Crystal; Case; Functional; d_min(N_ads-Cu_surf) [Å]
pyrrolidine adsorbed on bare Cu(111); 1.14 intact molecules per nm²; rev-vdW-DF2; 2.14